Simulation summary

[PET-OMat-S+D3(BJ) (machine-learned potential)] Sr2ZrTiO6 in P4/mmm, P4/mmm atomic arrangement with 33% mixed pairs: ΔE relative to the Fm-3m configuration = 19.29 meV/atom
[LDA] parkerite-type Pd3Bi2Se2, (100) biaxial strain, ε = -1%: density of states N(E) averaged over approximately EF ± 0.4 eV = 0.337 states/eV per atom, strain-induced change in total energy = 0.956 meV/atom, avg. in-plane stress (+ = tension) = -0.740 GPa
[r2SCAN] RbAg7Co2O6 in C2/m: maximum local spin moment = 2.490 μ_B
[r2SCAN] SnPtS2Se2, atomically thin sheet: electron affinity (EA) = 4.80 eV